Simulation summary

Formula; Symmetry; Case; Method; Remark; Result
amorphous In-Zn-O with In:Zn = 1:2; -; "O atom (bonded to 2 In and 3 Zn; to 2 In and 2 Zn without the defect; 3.61 Å from the defect) at an O vacancy holding two H (charge 0; as two H on metals; the missing O was bonded to 1 In and 3 Zn; nearest metals Zn at 1.9 Å, Zn at 2.0 Å, In at 2.1 Å, Zn at 2.7 Å and Zn at 2.9 Å)"; DFT (r2SCAN); "not checked against measurements; a learned potential made the glass; with the core hole its sign may differ"; "O 1s BE shift (initial state only) vs. mean O BE of the defect-free film 0.00 eV; initial-state O 1s core-level binding energy shift relative to the same atom in the defect-free structure 0.46 eV"
ZrAl3; I4/mmm, No. 139; mode I cleavage on (100), D023 structure, cut between atomic planes 2.00 Å apart, with Zr and Al outermost on both sides; RPBE on rescaled r2SCAN geometries; not checked against measurements; "relaxed cleavage energy (sum over both faces, 1×1 cell) 3.08 J/m^2; rigid W_sep (both faces together, unrelaxed) 3.14 J/m^2; critical stress σ_c for rigid cleavage, estimated at the r²SCAN peak-stress opening 22.3 GPa"
F-decorated V_S near the interface between amorphous HfO2 and monolayer MoS2; -; 1.5 Å into the monolayer MoS2 from interface 1; TASK; "one site in one model; the same calculation in HSE06 missed its lab check"; +1/0 transition energy above the valence-band top of single-layer MoS2 1.36 eV
β-Ga2O3; -; Se replacing O, charge +3, spin 1/2, on the O site with 3 Ga at a mean 1.91 Å, about C1 symmetry, nucleus: Ga with 4 O at 1.81 to 1.89 Å, 3.1 Å from the atom with the most spin; hybrid DFT (HSE06); "this charge is never the stable one; the isotropic part lacks core polarization"; "A_iso(⁶⁹Ga) -22.3 MHz; ⁶⁹Ga anisotropic hyperfine parameter b (A∥ = a + 2b) 0.41 MHz"
initially clean Ag(111) after adsorption of 4.6 S atoms per nm²; -; 0.86 nm² cell; RPBE//r2SCAN+rVV10; "a rebuilt layer, which a real surface needn't reach; r2SCAN+rVV10 missed its lab check on level shifts"; "work function Φ 5.12 eV; change in surface work function compared with the surface before modification 0.86 eV"
wurtzite GaN; P63mc; Ca on Ga's site next to P on N's site, net spin 0 μB at charge +1 and 1 μB at charge 0, in a metastable form at charge 0; DD-r2SCAN + one-dimensional multiphonon theory with HSE06 coupling; "a lower electronic state was found; the carrier changes its orbital on the way; one vibration describes it poorly; such values missed their lab check badly, and real capture can be far faster"; hole-capture cross section of the 0 charge state at 300 K, direct multiphonon process 1.4e-16 cm²
gaseous MeN=CH2; -; name: N-methylmethanimine; binary-encounter-Bethe (BEB) theory on G0W0 levels//ωB97X-D3(BJ); this method missed its lab check; total electron-impact ionization cross section at the peak 7.68 Å²
the aqueous cleavage of the Si-O bond of Si(OH)3-OSi(CH3)3 (a cluster model of a silylated oxide or low-k film) by HF with H3O⁺; -; 3 further explicit waters, etchant at 1 mol/L, its parts already together, associative path; PBE0-D3(BJ)/SMD//B3LYP-D4; this method missed its lab check; "ΔG(INT3, adduct) vs. separated reactants at 25 °C 37.3 kJ mol⁻¹; relative Gibbs energy of TS4 (Si-O bond breaking, 25 °C, separated reactants set to zero) 40.9 kJ mol⁻¹; product-complex free energy at 25 °C, referenced to the free reactants 12.0 kJ mol⁻¹"